Computed values

Task: estimate the DFT-HSE06 result for Mn3Sc2O6 (C2/m).
Answer: largest atomic moment 4.25 μB, magnetisation 0.45 T and lead of parallel spins over the best other order -55.7 meV per magnetic atom

Task: estimate the r²SCAN+U result for LiFeVO4 (Pnma).
Answer: largest atomic moment 3.42 μB, magnetisation 0.00 T and lead of parallel spins over the best other order -26 meV per magnetic atom

Task: estimate the HSEsol result for Pb12Ti11TcO35F (Fmm2) (remark: the magnetic order is undecided).
Answer: largest atomic moment 2.20 μB and magnetisation 0.06 T

Task: estimate the DFT-r2SCAN result for MnTiN2 (Pna2_1).
Answer: largest atomic moment 3.73 μB, magnetisation 0.00 T and lead of parallel spins over the best other order -196 meV per magnetic atom

Q: What does DFT-r2SCAN give for Mo2CoAl3 (P6_3/mmc) (remark: the magnetic order is undecided)?
A: The largest atomic moment is 0.48 μB, the magnetisation is 0.00 T, the size of the spin polarisation at Fermi level is 0.00 % and the lead of parallel spins over the best other order is -2 meV per magnetic atom.

Q: What does DFT-r2SCAN give for MnAu3Sn4 (P3m1)?
A: The largest atomic moment is 4.27 μB, the magnetisation is 0.27 T, the size of the spin polarisation at Fermi level is 1 % and the lead of parallel spins over the best other order is 12 meV per magnetic atom.

Q: What does DFT-r2SCAN give for Mo4CoIr3 (Pmm2)?
A: The largest atomic moment is 1.18 μB, the magnetisation is 0.00 T, the size of the spin polarisation at Fermi level is 0.00 % and the lead of parallel spins over the best other order is -12 meV per magnetic atom.

Q: What does DFT-r2SCAN give for LaSi (lanthanum monosilicide) (Cmcm) (remark: the magnetic order is undecided)?
A: The largest atomic moment is 0.07 μB, the magnetisation is 0.03 T and the size of the spin polarisation at Fermi level is 19 %.

Task: estimate the r²SCAN+rVV10 result for NaCrAs (P4/nmm).
Answer: largest atomic moment 3.08 μB, magnetisation 0.00 T, size of the spin polarisation at Fermi level 0.00 % and lead of parallel spins over the best other order -148 meV per magnetic atom

Task: estimate the DFT-r2SCAN result for TiMnCoNiSb2 (R3m) (remark: the magnetic order is undecided).
Answer: largest atomic moment 3.92 μB, magnetisation 0.46 T, size of the spin polarisation at Fermi level 100 % and lead of parallel spins over the best other order 2 meV per magnetic atom

Q: What does DFT-r2SCAN give for RuPt8 (I4/mmm)?
A: The largest atomic moment is 2.15 μB, the magnetisation is 0.47 T, the size of the spin polarisation at Fermi level is 1 % and the lead of parallel spins over the best other order is 70 meV per magnetic atom.

Task: estimate the DFT-r2SCAN result for MnFeSi2 (Fm-3m).
Answer: largest atomic moment 0.30 μB, magnetisation 0.14 T, size of the spin polarisation at Fermi level 50 % and lead of parallel spins over the best other order 4 meV per magnetic atom

Task: estimate the r²SCAN+rVV10 result for Ni7Ga16SeS32 (C2/m).
Answer: largest atomic moment 1.41 μB, magnetisation 0.02 T and lead of parallel spins over the best other order -20 meV per magnetic atom

Task: estimate the r²SCAN+rVV10 result for NaLiV2Mo2O12 (C2/m) (remark: the magnetic order is undecided).
Answer: largest atomic moment 0.13 μB, magnetisation 0.02 T and size of the spin polarisation at Fermi level 9 %

Q: What does r²SCAN+rVV10 give for LiMgMnIn12Ga2As16 (Fmm2) (remark: the magnetic order is undecided)?
A: The largest atomic moment is 4.01 μB, the magnetisation is 0.05 T and the size of the spin polarisation at Fermi level is 69 %.

Task: estimate the r²SCAN+U result for CrTiSbO6 (Cmm2).
Answer: largest atomic moment 2.43 μB, magnetisation 0.00 T and lead of parallel spins over the best other order -2 meV per magnetic atom